Relaxed structures from a DFT study of an ordered monolayer of the carboxylic acid C7H6O2 (R-COOH → RCOO* + ½ H2, R = phenyl) on bare W(110)

They can include metastable forms, forms that only their symmetry keeps from distorting, and reference structures, such as a clean host or a free molecule. Many lattices were held, and may come from another functional. Learned potentials proposed many of the starting structures, and made any amorphous part.

A slab (14 C, 10 H, 4 O and 24 W atoms), relaxed in rev-vdW-DF2 with the first 12 atoms held:
52
Lattice="-4.563 5.1624 0 -3.6504 -5.1624 0 0 0 30" pbc="T T F"
W -2.738 -3.872 1
W -6.388 -1.291 1
W -3.65 -1.291 1
W -0.913 -1.291 1
W -4.563 1.291 1
W -1.825 1.291 1
W -4.563 -2.581 3.235
W -1.825 -2.581 3.235
W -5.476 0 3.235
W -2.738 0 3.235
W 0 0 3.235
W -3.65 2.581 3.235
W -2.753 -3.871 5.475
W -6.379 -1.303 5.485
W -3.628 -1.303 5.491
W -0.914 -1.292 5.499
W -4.57 1.287 5.485
W -1.841 1.303 5.488
W -8.186 0.019 7.607
W -5.479 0.025 7.6
W -4.558 -2.564 7.711
W -2.726 0.011 7.728
W -3.665 2.591 7.736
W -6.38 2.555 7.754
O -1.939 -2.393 9.802
O -4.883 -2.135 9.764
O -2.36 -0.184 9.802
O -3.451 2.648 9.807
C -6.009 -2.178 10.392
C -2.106 -1.284 10.428
H -4.506 -0.272 11.54
C -6.057 -1.752 11.799
C -2.005 -1.279 11.894
H -1.423 0.797 12.001
H -2.54 -3.366 12.077
C -5.183 -0.751 12.251
H -4.02 2.073 12.308
C -2.295 -2.448 12.618
C -1.668 -0.099 12.575
C -3.323 2.824 12.685
C -5.204 -0.369 13.59
H -4.523 0.407 13.942
C -2.3 -2.414 14.01
C -1.65 -0.08 13.968
C -3.312 3.187 14.029
C -6.075 -0.996 14.485
H -1.388 0.843 14.491
H -2.554 -3.318 14.57
C -1.986 -1.231 14.687
H -4.005 2.711 14.725
H -6.07 -0.714 15.541
H -1.996 -1.208 15.78

A slab (14 C, 10 H, 4 O and 28 W atoms), relaxed in rev-vdW-DF2 with the first 14 atoms held:
56
Lattice="4.563 10.3248 0 -3.6504 2.5812 0 0 0 30" pbc="T T F"
W -1.825 1.291 1
W -2.738 3.872 1
W 0 3.872 1
W -0.913 6.453 1
W 1.825 6.453 1
W 0.913 9.034 1
W 3.65 9.034 1
W 0 0 3.235
W -0.913 2.581 3.235
W -1.825 5.162 3.235
W 0.913 5.162 3.235
W 0 7.744 3.235
W 2.738 7.744 3.235
W 1.825 10.325 3.235
W -2.742 3.864 5.443
W -1.821 1.292 5.463
W 0.002 3.872 5.519
W 1.814 6.443 5.499
W -0.91 6.45 5.529
W 0.92 9.05 5.485
W 3.642 9.031 5.493
W 0.009 0.04 7.586
W -0.935 2.546 7.615
W 0.042 7.746 7.645
W -1.883 5.114 7.716
W 2.7 7.793 7.727
W 0.946 5.182 7.833
W 1.846 10.362 7.755
O -0.571 5.276 9.402
O -1.175 7.551 9.416
C -1.543 6.235 9.685
O 2.958 7.733 9.788
O 1.541 10.536 9.804
C 0.413 10.471 10.424
H -2.279 3.865 10.805
C 1.417 3.443 10.984
C -2.541 4.727 11.426
H 1.328 5.546 11.437
C 1.091 4.542 11.791
C 0.389 10.621 11.884
H 1.933 7.591 12.045
H 2.481 11.153 12.007
C 2.844 7.836 12.595
C 1.56 10.986 12.571
C 0.493 1.958 12.661
H 0.276 0.942 13.003
C 0.472 4.349 13.026
C 0.172 3.058 13.465
H 0.207 5.214 13.639
C 2.83 7.966 13.98
C 1.531 11.133 13.955
H -0.317 2.911 14.431
H 1.899 7.81 14.529
H 2.443 11.414 14.487
C 0.347 10.905 14.663
H 0.331 11.013 15.75

A slab (14 C, 10 H, 4 O and 28 W atoms), relaxed in rev-vdW-DF2 with the first 14 atoms held:
56
Lattice="4.563 10.3248 0 -3.6504 2.5812 0 0 0 30" pbc="T T F"
W -1.825 1.291 1
W -2.738 3.872 1
W 0 3.872 1
W -0.913 6.453 1
W 1.825 6.453 1
W 0.913 9.034 1
W 3.65 9.034 1
W 0 0 3.235
W -0.913 2.581 3.235
W -1.825 5.162 3.235
W 0.913 5.162 3.235
W 0 7.744 3.235
W 2.738 7.744 3.235
W 1.825 10.325 3.235
W -2.756 3.862 5.47
W -0.01 3.858 5.453
W -0.908 6.459 5.484
W 1.826 6.462 5.468
W 0.917 9.048 5.501
W 3.652 9.042 5.518
W 2.734 11.612 5.478
W -0.905 2.619 7.637
W -0.025 0.074 7.697
W 0.905 5.141 7.671
W -1.881 5.152 7.704
W 2.733 7.735 7.708
W -0.026 7.705 7.758
W 1.824 10.325 7.777
C -1.656 3.747 9.568
C -0.292 5.924 9.558
H -0.682 3.138 9.653
O 0.87 5.237 9.669
O -0.164 7.277 9.733
O 2.902 7.562 9.741
O 1.489 10.223 9.869
C -1.507 5.181 9.987
H 1.726 12.282 10.056
C -2.806 3.048 10.156
C 0.331 10.079 10.43
C 0.052 1.048 11.13
C -2.282 5.657 11.081
H 1.635 4.049 11.494
H 3.794 10.786 11.544
C 0.339 2.333 11.635
H 1.764 6.696 11.649
C 0.192 9.812 11.869
C 2.594 6.796 12.353
H 2.234 10.282 12.375
H -0.242 2.738 12.467
C 1.268 9.955 12.756
C 2.443 6.494 13.702
H 1.473 6.153 14.074
C 1.105 9.669 14.109
C -0.13 9.22 14.584
H 1.951 9.775 14.791
H -0.254 8.983 15.643

A slab (7 C, 5 H, 2 O and 16 W atoms), relaxed in rev-vdW-DF2 with the first 8 atoms held:
30
Lattice="-5.4756 0 0 -0.9126 -5.1624 0 0 0 30" pbc="T T F"
W -5.476 -3.872 1
W -2.738 -3.872 1
W -3.65 -1.291 1
W -0.913 -1.291 1
W -4.563 -2.581 3.235
W -1.825 -2.581 3.235
W -2.738 0 3.235
W 0 0 3.235
W -5.464 -3.852 5.476
W -2.75 -3.883 5.495
W -3.65 -1.28 5.497
W -0.913 -1.288 5.5
W -1.903 -2.576 7.633
W -3.644 -5.142 7.731
W -4.576 -2.651 7.721
W -5.402 -0.029 7.66
O -0.577 -2.428 9.346
O -1.269 -0.171 9.358
C -0.265 -1.092 9.619
H -3.82 -2.71 10.653
C -4.935 -0.855 10.839
C -3.947 -1.781 11.219
H -1.306 -4.124 11.289
C -6.019 -4.844 11.59
C -3.122 -1.516 12.309
H -2.346 -2.234 12.588
C -5.201 -4.596 12.692
C -3.286 -0.339 13.048
H -5.335 -3.676 13.267
H -2.632 -0.131 13.898
